Computed values

## In₂Zr₂N (R3̄m)
DFT (r2SCAN) results
mass density: 7.326 g/cc
avg. NN distance rNN: 2.499 angstrom
a: 3.299 angstrom
unit cell dimension c: 30.73 angstrom
average Zr-site bond length (3 nearest neighbors): 2.277 angstrom

## AlIn₂BP₄ (I4̄2m)
r2SCAN+D3(BJ) results
relative permittivity εr (electronic contribution, averaged over directions): 9.680
isotropically averaged refractive index n(λ → ∞): 3.111

## FeRuHfSc (F4̄3m)
AM05 results
ΔHf: -0.42 eV atom⁻¹

## TiZr5C3 (R3)
SG4 results
ΔHf: -0.63 eV atom⁻¹